{"compound": "cubic Sr7PbO8", "space_group": "Fm-3m", "method": "r2SCAN+rVV10", "remark": "doubtful: the cell and its end members may not have kept one structure", "energy of mixing from PbO and SrO in the Pbcm structure [meV/atom]": 8.957}